Relaxed structures from a DFT study of a free-standing (001) film of 6 cation layers cut from antipolar orthorhombic (Pbca) ZrO2; indexed on a 10.1 × 5.3 × 5.1 Å cell, with 2 × (O replaced by 2 F) on each face per 53 Å² cell

They can include metastable forms, forms that only their symmetry keeps from distorting, and reference structures, such as a clean host or a free molecule. Many lattices were held, and may come from another functional. Learned potentials proposed many of the starting structures, and made any amorphous part.

A film (8 F, 44 O and 24 Zr atoms), relaxed in r2SCAN+rVV10:
76
Lattice="5.2627 0 0 0 10.0684 0 0 0 29.9" pbc="T T F"
F 4.484 6.054 7.01
F 1.862 8.996 7.001
F 4.393 0.015 7.45
F 1.76 5.002 7.451
O 1.988 1.933 8.295
O 4.619 3.085 8.295
Zr 0.248 6.167 8.634
Zr 2.88 8.914 8.632
Zr 0.135 1.321 8.708
Zr 2.767 3.698 8.708
O 1.978 7.179 9.24
O 4.61 7.904 9.237
O 3.983 5.265 9.796
O 1.351 9.82 9.792
O 3.885 0.25 9.892
O 1.253 4.766 9.894
O 0.574 2.05 10.693
O 3.206 2.967 10.692
Zr 2.47 6.196 11.121
Zr 5.102 8.891 11.119
Zr 2.434 1.135 11.172
Zr 5.065 3.882 11.174
O 0.664 7.127 11.741
O 3.296 7.961 11.74
O 4.01 0.221 12.408
O 1.377 4.798 12.409
O 3.903 5.266 12.401
O 1.272 9.821 12.399
O 1.997 2.071 13.13
O 4.628 2.949 13.13
Zr 0.178 1.161 13.696
Zr 2.808 3.859 13.698
Zr 0.194 6.19 13.672
Zr 2.826 8.9 13.672
O 1.995 7.128 14.269
O 4.626 7.963 14.271
O 3.894 0.226 14.953
O 1.263 4.798 14.953
O 4.004 5.259 14.95
O 1.373 9.832 14.95
O 0.641 2.094 15.633
O 3.272 2.929 15.635
Zr 2.441 1.157 16.231
Zr 5.073 3.866 16.232
Zr 2.458 6.198 16.206
Zr 5.089 8.896 16.207
O 0.639 7.108 16.774
O 3.27 7.986 16.774
O 3.995 0.236 17.504
O 1.364 4.791 17.503
O 3.889 5.259 17.494
O 1.257 9.836 17.495
O 1.971 2.096 18.163
O 4.602 2.93 18.163
Zr 0.201 6.175 18.73
Zr 2.833 8.921 18.731
Zr 0.165 1.166 18.783
Zr 2.796 3.862 18.782
O 2.061 7.09 19.212
O 4.693 8.007 19.211
O 4.013 5.291 20.01
O 1.382 9.807 20.011
O 3.915 0.237 20.11
O 1.284 4.792 20.108
O 0.657 2.153 20.666
O 3.288 2.878 20.663
Zr 2.499 6.359 21.196
Zr 5.132 8.736 21.195
Zr 2.387 1.143 21.27
Zr 5.018 3.89 21.269
O 0.648 6.973 21.609
O 3.279 8.124 21.608
F 3.507 5.055 22.453
F 0.875 10.042 22.453
F 3.408 1.057 22.899
F 0.786 4.003 22.891

A film (8 F, 44 O and 24 Zr atoms), relaxed in r2SCAN+rVV10:
76
Lattice="5.2627 0 0 0 10.0684 0 0 0 29.9" pbc="T T F"
F 4.489 6.06 6.989
F 1.857 9.013 6.989
F 4.397 0.02 7.428
F 1.768 5.006 7.425
O 1.997 1.937 8.271
O 4.628 3.086 8.27
Zr 0.258 6.173 8.61
Zr 2.889 8.92 8.612
Zr 0.145 1.324 8.685
Zr 2.776 3.701 8.683
O 1.99 7.184 9.215
O 4.62 7.91 9.215
O 3.993 5.268 9.77
O 1.362 9.825 9.774
O 3.895 0.255 9.872
O 1.263 4.77 9.867
O 0.585 2.054 10.668
O 3.216 2.971 10.668
Zr 5.077 3.887 11.149
Zr 2.483 6.201 11.095
Zr 5.111 8.897 11.099
Zr 2.444 1.14 11.152
O 0.674 7.131 11.714
O 3.307 7.966 11.72
O 4.02 0.226 12.391
O 1.391 4.803 12.379
O 3.915 5.269 12.374
O 1.281 9.825 12.381
O 2.008 2.075 13.107
O 4.64 2.952 13.11
Zr 0.204 6.2 13.642
Zr 0.19 1.165 13.68
Zr 2.819 3.863 13.673
Zr 2.837 8.908 13.655
O 2.007 7.133 14.239
O 4.636 7.969 14.254
O 3.905 0.234 14.94
O 1.274 4.805 14.914
O 4.017 5.263 14.921
O 1.385 9.836 14.938
O 0.656 2.099 15.614
O 3.281 2.936 15.624
Zr 2.453 1.161 16.223
Zr 5.096 3.875 16.202
Zr 2.479 6.203 16.172
Zr 5.093 8.91 16.197
O 0.658 7.123 16.748
O 3.277 7.993 16.756
O 1.391 4.799 17.444
O 4.001 0.245 17.501
O 3.917 5.266 17.463
O 1.261 9.845 17.485
O 4.628 2.931 18.144
O 1.979 2.096 18.168
Zr 2.824 3.867 18.732
Zr 0.224 6.213 18.689
Zr 2.825 8.903 18.73
Zr 0.168 1.16 18.78
O 2.079 7.079 19.205
O 4.707 8.039 19.174
O 1.281 4.794 19.981
O 4.018 5.296 19.988
O 1.39 9.829 20.006
O 3.918 0.238 20.118
O 0.664 2.187 20.709
O 3.312 2.918 20.655
Zr 2.402 1.178 21.248
Zr 5.078 3.971 21.212
Zr 5.113 8.731 21.183
Zr 2.468 6.235 21.259
O 0.652 6.986 21.52
O 3.297 8.003 21.598
F 0.868 10.035 22.438
F 1.249 4.55 22.53
F 3.782 5.082 22.5
F 3.369 1.078 22.911

A film (8 F, 44 O and 24 Zr atoms), relaxed in r2SCAN+rVV10:
76
Lattice="5.2627 0 0 0 10.0684 0 0 0 30" pbc="T T F"
F 4.557 6.104 7.011
F 4.132 0.036 7.432
F 1.4 9.57 7.402
F 1.791 4.989 7.489
O 4.62 2.955 8.33
O 2.003 1.937 8.412
Zr 0.187 1.188 8.672
Zr 2.804 3.683 8.745
Zr 0.253 6.201 8.679
Zr 2.837 8.994 8.719
O 1.99 7.209 9.218
O 4.603 7.94 9.275
O 3.998 5.259 9.807
O 3.898 0.25 9.943
O 1.263 4.782 9.919
O 1.373 9.815 9.951
O 0.574 2.032 10.724
O 3.209 2.993 10.755
Zr 2.487 6.183 11.145
Zr 2.429 1.167 11.242
Zr 5.093 3.856 11.197
Zr 5.09 8.891 11.199
O 0.674 7.119 11.755
O 3.288 7.954 11.786
O 1.394 4.8 12.435
O 3.916 5.266 12.423
O 3.998 0.221 12.471
O 1.261 9.821 12.489
O 1.995 2.077 13.181
O 4.639 2.947 13.176
Zr 2.821 3.865 13.728
Zr 0.197 6.191 13.697
Zr 2.819 8.903 13.732
Zr 0.176 1.158 13.761
O 1.996 7.124 14.306
O 4.632 7.963 14.311
O 3.896 0.224 15.017
O 1.265 4.796 14.972
O 4.01 5.258 14.979
O 1.378 9.83 15.024
O 0.647 2.09 15.69
O 3.274 2.929 15.687
Zr 2.468 6.193 16.235
Zr 2.445 1.157 16.299
Zr 5.087 3.869 16.264
Zr 5.084 8.899 16.268
O 0.648 7.112 16.816
O 3.267 7.982 16.821
O 1.383 4.788 17.507
O 3.908 5.256 17.525
O 3.989 0.234 17.574
O 1.249 9.835 17.561
O 1.969 2.086 18.241
O 4.618 2.921 18.21
Zr 2.816 3.858 18.797
Zr 0.214 6.203 18.754
Zr 2.814 8.893 18.8
Zr 0.156 1.151 18.852
O 4.697 8.029 19.24
O 2.069 7.068 19.272
O 1.27 4.783 20.045
O 4.008 5.286 20.053
O 1.38 9.818 20.078
O 3.908 0.227 20.19
O 3.303 2.909 20.721
O 0.653 2.177 20.779
Zr 2.39 1.17 21.317
Zr 5.068 3.962 21.278
Zr 2.457 6.224 21.324
Zr 5.103 8.719 21.25
O 0.641 6.973 21.586
O 3.286 7.992 21.664
F 0.85 10.026 22.507
F 1.243 4.541 22.594
F 3.774 5.073 22.565
F 3.343 1.079 22.989

A film (8 F, 44 O and 24 Zr atoms), relaxed in r2SCAN+rVV10:
76
Lattice="5.2627 0 0 0 10.0684 0 0 0 29.6" pbc="T T F"
F 4.462 6.062 7.029
F 1.848 9.013 7.015
F 4.385 0.027 7.456
F 1.748 5.013 7.456
O 1.981 1.948 8.301
O 4.612 3.095 8.299
Zr 0.242 6.178 8.643
Zr 2.874 8.925 8.641
Zr 0.129 1.333 8.714
Zr 2.762 3.711 8.713
O 1.973 7.191 9.249
O 4.604 7.916 9.246
O 3.978 5.276 9.806
O 1.346 9.833 9.801
O 3.879 0.263 9.899
O 1.247 4.777 9.901
O 0.569 2.062 10.699
O 3.201 2.978 10.699
Zr 2.464 6.206 11.13
Zr 5.096 8.904 11.127
Zr 2.429 1.148 11.18
Zr 5.06 3.893 11.183
O 3.29 7.972 11.75
O 0.658 7.139 11.751
O 4.005 0.233 12.415
O 1.373 4.809 12.416
O 3.896 5.277 12.411
O 1.265 9.834 12.408
O 1.991 2.084 13.14
O 4.622 2.959 13.141
Zr 0.172 1.173 13.707
Zr 2.803 3.87 13.709
Zr 0.186 6.203 13.68
Zr 2.818 8.909 13.679
O 1.986 7.139 14.281
O 4.617 7.973 14.282
O 3.885 0.237 14.953
O 1.254 4.807 14.955
O 3.999 5.269 14.962
O 1.368 9.844 14.961
O 0.634 2.103 15.654
O 3.265 2.941 15.656
Zr 2.444 1.164 16.246
Zr 5.075 3.88 16.247
Zr 2.451 6.198 16.216
Zr 5.082 8.915 16.215
O 0.636 7.128 16.791
O 3.267 7.985 16.79
O 3.997 0.247 17.491
O 1.366 4.798 17.491
O 3.887 5.265 17.506
O 1.256 9.848 17.505
O 1.971 2.104 18.201
O 4.602 2.94 18.201
Zr 0.184 6.236 18.741
Zr 2.815 8.876 18.74
Zr 0.161 1.163 18.783
Zr 2.792 3.881 18.783
O 2.054 7.066 19.238
O 4.685 8.047 19.238
O 3.881 0.238 20.037
O 1.25 4.805 20.037
O 3.993 5.281 20.035
O 1.362 9.83 20.035
O 0.654 2.157 20.752
O 3.285 2.885 20.752
Zr 2.422 1.097 21.243
Zr 5.053 3.945 21.243
Zr 2.413 6.255 21.307
Zr 5.044 8.856 21.307
O 0.657 7.127 21.601
O 3.289 7.983 21.603
F 3.738 5.069 22.529
F 1.107 10.04 22.528
F 3.809 0.458 22.584
F 1.177 4.584 22.585
